According to DFT-HSE06, MgMnO2 [P21/m] has a calculated largest spacing between adjacent energy levels near the Fermi level of 3.822 eV, a calculated energy separation between the highest filled and lowest empty states of 3.822 eV and a maximum site-projected spin moment of 4.520 Bohr magnetons. At the PET-OMat-S (machine-learned potential) level, a (100)-oriented tetragonal Al3PdCe surface (10.6 Å film) shows a surface energy of 1.22 J m⁻². At the DFT-PBEsol level, a (010)-oriented surface of silver manganese fluoride Ag3MnF7 [Cm] (10.6 Å film) shows an average nearest-neighbor distance ⟨dNN⟩ of 1.956 Å, a separation of the film's two opposite outermost atomic planes of 9.880 Å and a minimum interatomic distance of 1.788 Å. According to r²SCAN+D3(BJ), BiSbSeTe2 [Cm] has a hole effective mass (harmonic mean over directions) of 0.248 m₀.